Computed values

| formula | symmetry | case | functional | tilt of the defect C atom's oscillation direction away from the c-axis [°] |
|---|---|---|---|---|
| quartz (SiO2) | P3_221 | complex of C on the Si site and Al on the Si site, charge -1, C1 symmetry, local vibrational mode: the 5th highest of 5, in a phonon gap | DFT-r2SCAN | 60 |